First-principles data

| Formula | Space group | System | Functional | Theoretical band gap [eV] | experiment |
|---|---|---|---|---|---|
| Cu2FeAlO4 | #164 | (10-10)-oriented surface, 4.9 Å film | PBEsol+DMFT | 2.09 | - |
| LaY3N4 | #221 | - | HSE06 | 0.65 | - |
| Hf2Pt2AlSb | #122 | (110)-oriented surface, 6.6 Å film | HISS+SOC | 0.00 | - |
| lanthanum antimonide | #123 | (110)-oriented surface, 14.6 Å film | HSE06 | 0.00 | bulk LaSb (NaCl type, Fm-3m): band gap = 0 eV (a metal, no gap) |
| TaW2Mo5 | #139 | - | TM | 0.00 | - |
| Ti4GeSi | #124 | (101)-oriented surface, 3.9 Å film | r2SCAN+SOC | 0.00 | - |
| Y3ScAg2 | P4/mmm | - | HSE06 | 0.00 | - |
| Zn6S5Te | C2 | (100) surface, 5.8 Å film | r²SCAN | 2.33 | - |
| TiHf2NbO8 | Cmmm | - | PBEsol | 0.00 | - |
| Sc2TeSe | #166 | (10-10)-oriented surface, 11.4 Å film | PBEsol | 0.00 | - |
| Ca6SO2Cl6 | P-31m | - | HSE06+D3 | 5.22 | - |
| CsAuTe | - | (001) film, about 14 Å thick, with Na for the outermost Cs | PBEsol | 0.88 | - |